PBEsol run on GeMnP2Te6, sheet finished: density of states N(E) averaged over approximately EF ± 0.2 eV = 0.554 states/eV per atom, spin polarization around the Fermi energy = -16.78 %, highest spin moment of any atom = 1.230 μ_B